{"formula": "Li4AlRhO6", "sg": "C2", "xc": "HSE06", "calculated band gap [eV]": 1.0}
{"formula": "FeCr4", "sg": "C2/m", "xc": "r2SCAN", "ΔE_f [eV/atom]": 0.2}
{"formula": "Cs2Ag2Cl5", "sg": "P4/mmm", "xc": "r2SCAN+rVV10", "real part of the dielectric function at 633 nm": 1.5, "dielectric loss factor ε″ at 633 nm wavelength": 1.0}
{"formula": "Np2AcLiN4", "sg": "Cmcm", "xc": "r2SCAN", "density of states at the Fermi energy including spin-orbit interaction [per eV per atom]": 0.13}